(112)-oriented CaBe2Ge2-type PrNi$_2$As$_2$ surface by RPBE => RPBE ΔE$_{ads}$(*O) 0.04 eV, adsorption energy of CO calculated with the RPBE functional -1.32 eV, difference in adsorption energy (O minus CO) calculated with the RPBE functional 1.36 eV
(001)-oriented Zr$_{12}$Si$_8$SeS$_3$ surface (space group P-1), slab: large by RPBE => RPBE ΔE$_{ads}$(*O) -0.23 eV
(131)-oriented RhPt$_2$ surface (space group Cmcm) by RPBE => RPBE ΔE$_{ads}$(*O) 0.86 eV, adsorption energy of OH calculated with the RPBE functional 0.54 eV, difference in adsorption energy (O minus OH) calculated with the RPBE functional 0.32 eV
Ca2Pd6Si (space group R-3m) by RPBE (remark: +0.85 eV on another face) => RPBE ΔE$_{ads}$(*O) 0.56 eV
OsIr2 (space group I4/mmm), (103) surface by RPBE => RPBE ΔE$_{ads}$(*O) 0.38 eV, RPBE ΔE$_{ads}$(*N) -0.44 eV, DFT-RPBE ΔΔE_ads(N − O) -0.82 eV
NbGaSi (space group Cmcm), slab: large by RPBE (remark: −0.94 eV and −0.93 eV on other faces) => RPBE ΔE$_{ads}$(*O) -0.15 eV
(112)-oriented Ni$_4$Pt$_7$ surface (space group P-1) by RPBE => RPBE ΔE$_{ads}$(*O) 0.87 eV, adsorption energy of OH calculated with the RPBE functional 0.48 eV, difference in adsorption energy (O minus OH) calculated with the RPBE functional 0.39 eV
(410)-oriented iron monoboride surface (space group Pnma) by RPBE => RPBE ΔE$_{ads}$(*O) -0.33 eV
(111)-oriented Mg$_4$CoIr$_6$P$_6$ surface (space group Im-3m) by RPBE => RPBE ΔE$_{ads}$(*O) 0.15 eV, adsorption energy of CO calculated with the RPBE functional -1.52 eV, difference in adsorption energy (O minus CO) calculated with the RPBE functional 1.67 eV
ScCoSi (space group Pnma), (101) surface by RPBE => RPBE ΔE$_{ads}$(*O) -1.84 eV
(0001)-oriented Sc$_2$Hf$_8$Sn$_2$N$_9$ surface (space group R-3m) by RPBE => RPBE ΔE$_{ads}$(*O) 1.50 eV
(301)-oriented VPt$_8$ surface (space group I4/mmm) by RPBE => RPBE ΔE$_{ads}$(*O) -0.45 eV, adsorption energy of CO calculated with the RPBE functional -1.38 eV, difference in adsorption energy (O minus CO) calculated with the RPBE functional 0.93 eV
(112)-oriented Pt$_2$CoGa surface (space group I4/mmm), slab: large by RPBE => RPBE ΔE$_{ads}$(*O) 0.67 eV
Ca2Hg5In (space group Amm2), (001) surface by RPBE (remark: relaxed again to a volume 14% larger than its try's) => RPBE ΔE$_{ads}$(*O) -0.14 eV, adsorption energy of CO calculated with the RPBE functional -0.34 eV, difference in adsorption energy (O minus CO) calculated with the RPBE functional 0.20 eV
(001)-oriented PdCu$_6$Au$_5$ surface (space group P4/mmm), slab: large by RPBE (remark: relaxed again to a c axis 7% longer than its try's) => RPBE ΔE$_{ads}$(*O) 2.77 eV, adsorption energy of OOH calculated with the RPBE functional 4.48 eV, difference in adsorption energy (O minus OOH) calculated with the RPBE functional -1.71 eV
FeNi2 (space group Cmcm), (001) surface, slab: large by RPBE => RPBE ΔE$_{ads}$(*O) 0.04 eV